r²SCAN gives a hexagonal NiZn2Al6(10-10) slab (P-62m) (thickness t = 11.9 Å) a mean density of states in a window of roughly ±0.2 eV centred on E_F of 0.321 states/eV per atom.
r²SCAN predicts that an orthorhombic MnAl2(0 1 0) slab (Fddd) (thickness t = 7.9 Å) has a mean density of states in a window of roughly ±0.2 eV centred on E_F of 0.573 states/eV per atom, a spin polarization near E_F of -36.02 % and a maximum spin magnetic moment on a single atom of 3.558 μ_B.
HSE gives an orthorhombic Ba2IrPdIn4(0 1 0) slab (Amm2) (thickness t = 9.0 Å) a mean density of states in a window of roughly ±0.2 eV centred on E_F of 0.406 states/eV per atom.
r²SCAN gives the (001) surface of ZrCuGe (P4/nmm) (20.0 Å film) a mean density of states in a window of roughly ±0.2 eV centred on E_F of 0.445 states/eV per atom.
r²SCAN gives a cubic MnRhNiAl(1 1 0) slab (F-43m) (thickness t = 8.3 Å) a mean density of states in a window of roughly ±0.2 eV centred on E_F of 0.507 states/eV per atom, a spin polarization near E_F of -7.15 % and a maximum spin magnetic moment on a single atom of 4.026 μ_B.
GGA-PBEsol gives a monoclinic Hf3PTe3(0 1 0) slab (P21/m) (thickness t = 3.8 Å) a mean density of states in a window of roughly ±0.2 eV centred on E_F of 0.743 states/eV per atom.
LDA gives hexagonal La3FeAl3Si2 (P-62m) a mean density of states in a window of roughly ±0.2 eV centred on E_F of 0.584 states/eV per atom.
GGA-PBEsol predicts that a monoclinic VTaC2(1 0 0) slab (C2/m) (thickness t = 6.5 Å) has a mean density of states in a window of roughly ±0.2 eV centred on E_F of 0.517 states/eV per atom.
r²SCAN-L gives tetragonal PdCd (P4/mmm) a mean density of states in a window of roughly ±0.2 eV centred on E_F of 0.263 states/eV per atom and a Fermi-surface average of v_F of 10.61 10⁵ m/s.
r²SCAN+SOC predicts that a rhombohedral Ba2CuZn(11-20) slab (R3m) (thickness t = 4.5 Å) has a mean density of states in a window of roughly ±0.2 eV centred on E_F of 0.882 states/eV per atom.
r²SCAN+rVV10 gives a hexagonal SrIn5(10-10) slab (P6/mmm) (thickness t = 17.9 Å) a mean density of states in a window of roughly ±0.2 eV centred on E_F of 0.555 states/eV per atom.
BLYP predicts that a trigonal IrCo4Ag3(11-20) slab (P3m1) (thickness t = 4.0 Å) has a mean density of states in a window of roughly ±0.2 eV centred on E_F of 1.002 states/eV per atom and a maximum spin magnetic moment on a single atom of 1.951 μ_B.